We ran LAK on r2SCAN geometries on an O atom (bonded to 1 In, 1 Ga and 1 Zn; 2.71 Å from the defect) at interstitial H (charge -1; as H on metal; nearest metals In at 1.8 Å, In at 2.0 Å, Ga at 3.0 Å, Ga at 3.0 Å and In at 3.1 Å) in a-InGaZnO4 (remark: such values missed their lab check; a learned potential made the glass; usually not the lowest form at this charge; includes a lasting rearrangement of the glass; the sign means little, as η is near 1) and found that its ¹⁷O NMR quadrupolar coupling parameter C_Q is 4.31 MHz.